First-principles data

- bismuth aluminum sulfide (BiAlS3) in C2/m, monoclinic: r2SCAN+rVV10 volume 24.4 Å³/atom